Simulation summary

- single N₂ molecule on freestanding graphene with a pore formed by removing one six-carbon ring and capping each of the 6 edge atoms with one H: transition-state theory on RPBE-D3(0) on r2SCAN+rVV10 geometries (remark: not checked against measurements; rough, by a factor of ten or more; no tunnelling) log10 of the through-sheet barrier-crossing rate (s⁻¹ per pore, from the gas phase at 1 bar, 25 °C) -24.5, log10 of the through-sheet barrier-crossing rate (s⁻¹ per pore, from the gas phase at 1 bar, 400 °C) -7.9
- beta-MoSi₂, interstitial Al: r2SCAN with HSE06 band edges (remark: a further charge may be stable; a lower state may be missing; this method missed its lab check) lowest thermodynamically stable charge state 0.00 e
- Ru(0001)-(2×2) with 0.25 ML of O in hcp sites, C atom (bonded to 3 H and C) of intact adsorbed acetic acid, coverage 0.99 per nm²: PBEsol ΔSCF on r2SCAN+rVV10 geometries (remark: not checked against measurements; the hole is probably overscreened in this small cell) C 1s binding energy shift with respect to C bound to 3 H and another C in gaseous AcOH (adsorbate-free surface's work function added) -0.66 eV
- SiHBr₃* → SiHBr₂* + Br* on the Si-terminated tetragonal WSi₂(112) surface: r2SCAN+rVV10//rev-vdW-DF2 (remark: not checked against measurements) reaction energy at infinite separation of the adsorbed species -1.65 eV
- Nb(110) slab with a single B-for-Nb substitution at 2.2 Å depth: rev-vdW-DF2 (remark: this method missed its lab check on pure metals) B-on-Nb defect formation energy E_f (chemical potentials: gas-phase BH₃ − 3/2 H₂ for B, elemental solid for Nb) -0.04 eV, energy change on moving the impurity to this site from an equivalent site 4.6 Å below the surface -0.19 eV
- Al₂O₃ (amorphous, 7.2 surface OH per nm²), N atom (bonded to 2 H and N, and to Al of the surface) of intact adsorbed N2H4, coverage 0.90 per nm²: r2SCAN ΔSCF on r2SCAN+rVV10 geometries (remark: not checked against measurements; one small patch, and a learned potential made the glass; the surface is metastable, as it has a lower form) N 1s CLS vs. the N site with 2 H and one N as bonded neighbors in gas-phase N₂H₄ 1.11 eV, N 1s BE shift due to initial-state effects (ref. N bound to 2 H and N in N₂H₄ vapour) 2.38 eV, ΔBE_final-state(N 1s) vs. N bonded to 2 H and N in N₂H₄(g) -1.27 eV
- the reaction CH2C(CH)OH* → CH2C(CH)O* + H* on Pt(111): rev-vdW-DF2 O-H separation at the saddle point for the dissociating bond 1.42 angstrom, imaginary frequency of the transition state (magnitude, rigid slab) 802 cm-1, Bader charge on the adsorbate in the transition state (net) 0.00 e, ZPVE correction to the forward barrier height -0.18 eV
- α-cristobalite SiO2(101) with 4.9 single silanols per nm², etch step (*O)2(*S)SiF + H(g) → (*O)(*S)SiF• + *OH (H• breaking the Si-O back bond, from the O side; S in place of one of the site's O neighbours), 1.63 nm² cell: transition-state theory on HSE06-D3(BJ)//r2SCAN+rVV10 (remark: this method missed its lab check on barriers; a lower path may exist; semilocal DFT tends to lower or remove radicals' barriers) lg(r/s⁻¹) per free surface site at 25 °C, starting from the gas at a pressure of 1 Torr -22.4, lg(r/s⁻¹) per free surface site at 250 °C, starting from the gas at a pressure of 1 Torr -10.5, lg(r/s⁻¹) per free surface site at 600 °C, starting from the gas at a pressure of 1 Torr -4.2
- CHF₃/chlorinated rutile-TiO₂(110) (Cl_t 2.6 nm⁻², Cl_br 2.6 nm⁻²), coverage 0.87 per nm², intact: ωB97M-V//r2SCAN+rVV10 (remark: not checked against measurements; depends on the slab's thickness) adsorption energy, negative when adsorption is favourable -0.69 eV
- isolated Co adatom on one Cu layer pseudomorphic with Mo(110): r2SCAN+rVV10 (remark: not checked against measurements; the adatom is metastable, as it's lower once it enters or rearranges the surface; it's partly embedded in the top layer; the added element's arrangement is assumed) hopping diffusion barrier E_hop along the lowest-barrier direction 0.616 eV, Ea (exchange mechanism, adatom with surface atom) 0.003 eV
- t-Hf₀.₅Zr₀.₅O₂ (P42/nmc), clamped to the polar phase's (101) plane at -2% biaxial strain, in its own lowest orientation, one quasi-random Hf16Zr16O64 cell: DFT (r2SCAN) (remark: not checked against measurements) direction-averaged optical permittivity 4.90
- clean TiN(100), reaction Ru(dmbd)(CO)3 → Ru(dmbd)(CO)2* + CO* (Ru(dmbd)(CO)3 = tricarbonyl(2,3-dimethylbutadiene)ruthenium) at a full inhibitor layer of acetylacetone (enol) (bound by Hacac → C5H7O2* + ½ H2; 3.4 per nm²), 1.78 nm² cell, gas at 10 Pa: transition-state theory on optB88-vdW//r2SCAN+rVV10 (remark: not checked against measurements; from a constrained structure, not a true saddle; its electronic state is in doubt; with estimated vibrations) Arrhenius Ea of the reaction from the adsorbed state at 250 °C 3.77 eV, log10 of the rate constant from the adsorbed state in s⁻¹ at 250 °C -24.5